TiSn$_{3}$S$_{8}$ (space group P$\bar{3}$m1) was studied in PET-MAD-S 1.6 (machine-learned potential) (remark: doubtful: it includes the strain energy of another functional's geometry), where its ΔH$_{f}$ equals -0.7 eV atom⁻¹.
CsSnBrCl$_{2}$ perovskite (space group P4/mmm) was studied in DFT (PBE), where its ΔH$_{f}$ equals -1.4 eV atom⁻¹.
Within r2SCAN meta-GGA, Ca$_{2}$TiMnO$_{6}$ (space group P4/mmm) (remark: not the ground state; doubtful: it includes the strain energy of another functional's geometry) is found to have a ΔH$_{f}$ of -3.0 eV atom⁻¹.
In$_{4}$Ga$_{4}$Sb$_{3}$As$_{5}$ (space group P3m1) was studied in MACE-MPA-0 (machine-learned potential), where its ΔH$_{f}$ equals -0.2 eV atom⁻¹.
Within PET-MAD-S 1.6 (machine-learned potential), HfTi$_{2}$N$_{3}$ (space group P$\bar{3}$m1) is found to have a ΔH$_{f}$ of -2.0 eV atom⁻¹.
CuZn$_{3}$O$_{4}$ (space group Cm) was studied in DFT-LDA (remark: doubtful: it includes the strain energy of another functional's geometry), where its ΔH$_{f}$ equals -1.3 eV atom⁻¹.
Within PW91, Sr$_{2}$Fe$_{2}$OS$_{2}$F$_{2}$ (space group I4/mmm) (remark: doubtful: it includes the strain energy of another functional's geometry) is found to have a ΔH$_{f}$ of -2.0 eV atom⁻¹.
Ba$_{2}$OsAlO$_{6}$ (space group Fm$\bar{3}$m) was studied in DFT-LDA (remark: not the ground state; doubtful: it includes the strain energy of another functional's geometry), where its ΔH$_{f}$ equals -2.6 eV atom⁻¹.
Within DFT (PBEsol), Re$_{6}$InGeC$_{2}$ (space group P4/mmm) is found to have a ΔH$_{f}$ of 0.5 eV atom⁻¹.
Within DFT (PBEsol), TiNiSi (space group P$\bar{6}$2m) is found to have a ΔH$_{f}$ of -0.9 eV atom⁻¹.
RbBi2 (space group Fd-3m) was studied in DFT (PBE) (remark: doubtful), where its ΔH$_{f}$ equals -0.3 eV atom⁻¹.
Within BLYP, NbSiO$_{4}$ (space group P2) is found to have a ΔH$_{f}$ of -2.6 eV atom⁻¹.
Ba$_{2}$PSbTe$_{6}$ (space group Fm$\bar{3}$m) was studied in DFT-LDA, where its ΔH$_{f}$ equals -0.5 eV atom⁻¹.
Within r2SCAN+rVV10, LiSbSe$_{2}$ (space group Cmme) (remark: doubtful: it includes the strain energy of another functional's geometry) is found to have a ΔH$_{f}$ of -0.7 eV atom⁻¹.
Ag3In4Bi (space group Pm) was studied in DFT (PBE), where its ΔH$_{f}$ equals 0.0 eV atom⁻¹.
Ga$_{2}$InAlP$_{4}$ (space group P3m1) (P3m1 order with 10% unlike pairs) was studied in PBE+D4 (remark: doubtful: it includes the strain energy of another functional's geometry), where its ΔH$_{f}$ equals -0.4 eV atom⁻¹.